* Li2MgSbS4 [#74]: r²SCAN N(E_F) with SOC 0.25 per eV per atom